Computed values

| Compound | Symmetry | Theory | Remark | Result |
|---|---|---|---|---|
| orthorhombic iron dioxide (FeO2) | Pbcn | r²SCAN | - | max. atomic moment 3.58 μ_B; Js 0.00 T; magnitude of the spin polarisation of the Fermi-level density of states 0.00 %; energy of the lowest non-ferromagnetic order relative to the ferromagnetic state -188 meV per magnetic atom |
| triclinic NbV2O6 | P-1 | r2SCAN+U | the magnetic order is undecided | max. atomic moment 1.44 μ_B; Js 0.31 T; energy of the lowest non-ferromagnetic order relative to the ferromagnetic state 0.0 meV per magnetic atom |
| hexagonal La2MnCd2P4 | P6_3/mmc | r²SCAN | - | max. atomic moment 4.14 μ_B; Js 0.00 T; energy of the lowest non-ferromagnetic order relative to the ferromagnetic state -64 meV per magnetic atom |
| LaAuRuO4 | Pmc21 | r²SCAN | - | max. atomic moment 1.39 μ_B; Js 0.00 T; magnitude of the spin polarisation of the Fermi-level density of states 0.00 %; energy of the lowest non-ferromagnetic order relative to the ferromagnetic state -98 meV per magnetic atom |